First-principles data

According to DD-r2SCANH, tetragonal InCuMg2S4 (space group I-42m) has a calculated smallest valence-to-conduction band gap at the same k-point of 2.865 eV.

At the r2SCAN level, rhombohedral ZnMgO2 (space group R-3m) shows a mean atomic volume of 10 Å3/atom.